Computed values

1. Cr2Co3Ir3 in #69: BLYP (remark: doubtful) total magnetic moment per atom 0.0 μB/atom
2. Co2Ni8Zn in #12: PBEsol+SOC total magnetic moment per atom 0.7 μB/atom
3. hcp nickel, (10-11) surface, d_slab = 7.5 Å: vdW-DF2 total magnetic moment per atom 0.7 μB/atom
4. FeWO4Cl in #129: r2SCAN+rVV10 (remark: not the ground state) total magnetic moment per atom 0.7 μB/atom
5. FePt3Ga in #15, (010) surface, d_slab = 7.2 Å: PBEsol total magnetic moment per atom 0.8 μB/atom
6. TaNb2Co9, thin (0001)-oriented layer, ~12 Å thick, indexed on the ordered crystal's axes, outermost Co replaced by Al: PBEsol total magnetic moment per atom 0.1 μB/atom
7. FrRuF6 in #166, (11-20) surface, d_slab = 8.1 Å: HSE06 total magnetic moment per atom 0.4 μB/atom
8. Co6BSn2 in Fm-3m, (111) surface, 8.6 Å film: PBEsol (remark: doubtful) total magnetic moment per atom 0.5 μB/atom
9. TaFe2Pt in I-4m2, (100) surface, 5.6 Å film: TASK total magnetic moment per atom 1.3 μB/atom
10. NiTi2O5 in #63, (001) surface, d_slab = 4.9 Å: r2SCAN+rVV10 total magnetic moment per atom 0.2 μB/atom
11. AgP2VS6 in #13, nanosheet, layer number N = 1: rVV10 (remark: not the ground state) total magnetic moment per atom 0.2 μB/atom
12. CoPtPdNi in I-4m2, (100) surface, 7.5 Å film: SOGGA total magnetic moment per atom 0.9 μB/atom
13. BaSrCuGe, thin (11-20)-oriented layer, ~9 Å thick, indexed on the ordered crystal's axes, outermost Ba replaced by Li: r2SCAN (remark: doubtful) total magnetic moment per atom 0.1 μB/atom
14. MgVN2 in #166: r2SCAN total magnetic moment per atom 0.2 μB/atom
15. FeRh2Pt in #119, (100) surface, d_slab = 3.8 Å: vdW-DF-C09 total magnetic moment per atom 1.1 μB/atom
16. Fe3AlGe in #166, (10-11) surface, d_slab = 4.2 Å: r2SCAN total magnetic moment per atom 1.5 μB/atom
17. NpPt in #63: PBEsol+SOC total magnetic moment per atom 1.7 μB/atom
18. IrCo5 in #189, (10-10) surface, d_slab = 7.5 Å: PBEsol total magnetic moment per atom 1.6 μB/atom
19. ordered W1.5Mo0.5Cr in #123, (101) surface, d_slab = 5.8 Å: r2SCAN+rVV10 total magnetic moment per atom 0.6 μB/atom
20. Co2Pt, thin (001)-oriented layer, thickness ≈ 11 Å, Rh substituted for the outermost Co: WC total magnetic moment per atom 1.1 μB/atom
21. Fe6InGaB in #174: LDA total magnetic moment per atom 1.3 μB/atom
22. Ni8CuAu2 in #12: optPBE-vdW total magnetic moment per atom 0.4 μB/atom
23. TiMnIrZn in #216, (110) surface, d_slab = 6.3 Å: r2SCAN+rVV10 (remark: doubtful) total magnetic moment per atom 0.7 μB/atom
24. NpI3 in P63/m, (0001) surface, 9.1 Å film: PBEsol (remark: not the ground state) total magnetic moment per atom 1.0 μB/atom
25. EuAgSeF in #129, (101) surface, d_slab = 11.1 Å: HSE06 total magnetic moment per atom 1.8 μB/atom
26. MnCoSn4, thin (100)-oriented layer, thickness ≈ 10 Å: r2SCAN total magnetic moment per atom 0.7 μB/atom
27. MnCu2Ga in Fm-3m: BEEF-vdW total magnetic moment per atom 0.9 μB/atom
28. RuAgCu2 in P3m1, (11-20) surface, 4.0 Å film: BEEF-vdW total magnetic moment per atom 0.2 μB/atom
29. V5S8 in C2/m: HSE06 total magnetic moment per atom 0.7 μB/atom
30. FeNi6 in #139, (100) surface, d_slab = 3.7 Å: r2SCAN (remark: doubtful) total magnetic moment per atom 1.2 μB/atom
31. Cs2NiCl5 in I4mm: WC total magnetic moment per atom 0.1 μB/atom
32. FeRuCo8Cu6 in Fmmm: r2SCAN total magnetic moment per atom 1.2 μB/atom